[transition-state theory on rev-vdW-DF2//r²SCAN+rVV10] clean (110) surface of tungsten, reaction Si(OH)(OtBu)3 → Si(OtBu)3* + OH* (Si(OH)(OtBu)3 = tris(tert-butoxy)(hydroxy)silane) at a full inhibitor layer of (dimethylamino)trimethylsilane (bound by SiMe3(NMe2) → SiC5H14N* + ½ H2; 2.0 per nm²), supercell area 1.48 nm², p_gas = 10 Pa (remark: not checked against measurements; a product has no bond to the surface, and might desorb; an unconfirmed saddle; its electronic state is in doubt; other bonds change too; with estimated vibrations): log10 of the reverse rate constant in s⁻¹ at 250 °C = -15.5